Computed values

1. gaseous GeCl3(StBu), name: (tert-butanethiolato)trichlorogermane: r²SCAN-D4//ωB97X-D3(BJ) (remark: not checked against measurements) vertical ionization potential 9.25 eV, adiabatic ionization energy 8.89 eV, E(neutral) − E(anion) with both at the neutral equilibrium geometry 0.46 eV, EA (adiabatic) 1.71 eV, anion VDE 3.15 eV
2. gaseous PS, name: phosphorus monosulfide: CCSD(T)//ωB97X-D3(BJ) (remark: not checked against measurements) vertical ionization potential 7.90 eV, adiabatic ionization energy 7.89 eV, E(neutral) − E(anion) with both at the neutral equilibrium geometry 1.30 eV, EA (adiabatic) 1.51 eV, anion VDE 1.57 eV
3. gaseous Cr(PF3)2, name: bis(trifluorophosphine)chromium: PBE0-D3(BJ)//ωB97X-D3(BJ) (remark: not checked against measurements) vertical ionization potential 6.82 eV, adiabatic ionization energy 5.52 eV, E(neutral) − E(anion) with both at the neutral equilibrium geometry 1.31 eV, EA (adiabatic) 1.50 eV, anion VDE 1.70 eV
4. gaseous SiMeI2, name: diiodo(methyl)silicon: PBE0-D3(BJ)//ωB97X-D3(BJ) (remark: not checked against measurements) vertical ionization potential 7.85 eV, adiabatic ionization energy 7.01 eV, E(neutral) − E(anion) with both at the neutral equilibrium geometry 1.60 eV, EA (adiabatic) 2.47 eV, anion VDE 3.03 eV
5. gaseous SiF2BrI, name: bromodifluoroiodosilane: ωB97M-V//ωB97X-D3(BJ) vertical ionization potential 10.37 eV, adiabatic ionization energy 10.13 eV
6. gaseous WO(NH2)2, name: diamidooxotungsten: ωB97M-V//ωB97X-D3(BJ) (remark: not checked against measurements) vertical ionization potential 7.23 eV, adiabatic ionization energy 7.17 eV, EA (adiabatic) 0.52 eV, anion VDE 1.21 eV
7. gaseous NbFCl3, name: trichlorofluoroniobium: r²SCAN-D4//ωB97X-D3(BJ) (remark: not checked against measurements) vertical ionization potential 7.91 eV, adiabatic ionization energy 7.68 eV, E(neutral) − E(anion) with both at the neutral equilibrium geometry 1.65 eV, EA (adiabatic) 2.14 eV, anion VDE 2.54 eV
8. gaseous BH(NEt2), name: (diethylamido)hydridoboron: ωB97M-V//ωB97X-D3(BJ) (remark: not checked against measurements) vertical ionization potential 7.24 eV, adiabatic ionization energy 5.92 eV
9. gaseous Ta(NtBu)(NMe2), name: (tert-butylimido)(dimethylamido)tantalum: B2GP-PLYP-D3(BJ)//ωB97X-D3(BJ) (remark: not checked against measurements) vertical ionization potential 6.02 eV, adiabatic ionization energy 5.93 eV, E(neutral) − E(anion) with both at the neutral equilibrium geometry 0.26 eV, EA (adiabatic) 0.48 eV, anion VDE 1.09 eV
10. gaseous Rh(acac)(C2H4)2, name: (acetylacetonato)bis(ethylene)rhodium: r²SCAN-D4//ωB97X-D3(BJ) (remark: not checked against measurements) vertical ionization potential 7.21 eV, adiabatic ionization energy 7.07 eV, EA (adiabatic) 0.34 eV, anion VDE 2.34 eV
11. gaseous InH(OMe)2, name: hydridodimethoxoindium: PBE0-D3(BJ)//ωB97X-D3(BJ) (remark: not checked against measurements) vertical ionization potential 9.16 eV, adiabatic IP (cation undergoes rearrangement) 8.11 eV, EA (adiabatic) 1.05 eV, anion VDE 1.96 eV
12. gaseous IrCl(CO)2, name: dicarbonylchloroiridium: CCSD(T)//ωB97X-D3(BJ) (remark: not checked against measurements) vertical ionization potential 9.69 eV, adiabatic ionization energy 9.53 eV, E(neutral) − E(anion) with both at the neutral equilibrium geometry 1.57 eV, EA (adiabatic) 2.07 eV, anion VDE 2.59 eV
13. gaseous Si(GeH3)F3, name: trifluoro(germyl)silane: ωB97M-V//ωB97X-D3(BJ) vertical ionization potential 11.60 eV
14. gaseous BMe(NH2), name: amido(methyl)boron: ωB97M-V//ωB97X-D3(BJ) (remark: not checked against measurements) vertical ionization potential 7.29 eV, adiabatic ionization energy 5.92 eV
15. gaseous SnCl2(OiPr), name: dichloro(isopropoxo)tin: ωB97M-V//ωB97X-D3(BJ) (remark: not checked against measurements) vertical ionization potential 9.07 eV, E(neutral) − E(anion) with both at the neutral equilibrium geometry 2.93 eV, EA (adiabatic) 3.85 eV, anion VDE 4.46 eV
16. gaseous AlH2(OH2), name: aquadihydridoaluminium: PBE0-D3(BJ)//ωB97X-D3(BJ) (remark: not checked against measurements) vertical ionization potential 6.82 eV, adiabatic ionization energy 5.71 eV, adiabatic electron affinity (AEA) with the anion as a loose complex of fragments 0.88 eV, vertical detachment energy of the anion (weakly bound fragments) 1.80 eV
17. gaseous Fe(O2CH)2, name: bis(formato)iron: B2GP-PLYP-D3(BJ)//ωB97X-D3(BJ) (remark: not checked against measurements) vertical ionization potential 9.51 eV, adiabatic ionization energy 9.03 eV
18. gaseous SiH2Me2, name: dimethylsilane: B2GP-PLYP-D3(BJ)//ωB97X-D3(BJ) (remark: not checked against measurements) vertical ionization potential 11.08 eV, adiabatic ionization energy 9.93 eV
19. gaseous Ru(PhEt)(dmbd), name: (2,3-dimethylbutadiene)(ethylbenzene)ruthenium: ωB97M-V//ωB97X-D3(BJ) (remark: not checked against measurements) vertical ionization potential 6.60 eV, adiabatic ionization energy 6.00 eV
20. gaseous Mo(OMe)3, name: trimethoxomolybdenum: ωB97M-V//ωB97X-D3(BJ) (remark: not checked against measurements) vertical ionization potential 7.74 eV, E(neutral) − E(anion) with both at the neutral equilibrium geometry 0.28 eV, EA (adiabatic) 0.43 eV, anion VDE 0.51 eV
21. gaseous AlCl(NMe2)2, name: chlorobis(dimethylamido)aluminium: PBE0-D3(BJ)//ωB97X-D3(BJ) vertical ionization potential 7.84 eV
22. gaseous TaCl4(NMe2), name: tetrachloro(dimethylamido)tantalum: PBE0-D3(BJ)//ωB97X-D3(BJ) (remark: not checked against measurements) vertical ionization potential 9.50 eV, adiabatic ionization energy 8.37 eV, E(neutral) − E(anion) with both at the neutral equilibrium geometry 1.65 eV, EA (adiabatic) 1.93 eV, anion VDE 2.31 eV
23. gaseous ScH, name: scandium monohydride: CCSD(T)//ωB97X-D3(BJ) (remark: not checked against measurements; a ground state's spin is unsure; not a one-electron transition, so may not be a spectrum's first strong band) vertical ionization potential 6.45 eV
24. gaseous ZnCpMe, name: (cyclopentadienyl)(methyl)zinc: r²SCAN-D4//ωB97X-D3(BJ) (remark: not checked against measurements) vertical ionization potential 8.47 eV, adiabatic IP (cation undergoes rearrangement) 7.98 eV